Computed values

formula	space group	functional	remark	result
AuIF6	Immm	WC	doubtful: it includes the strain energy of another functional's geometry	heat of formation -1.21 eV per atom
MnNiCl6	P-31m	rev-vdW-DF2	-	reciprocal of the direction-averaged inverse hole effective mass 1.643 m_e; largest atomic spin magnetic moment 2.745 Bohr magnetons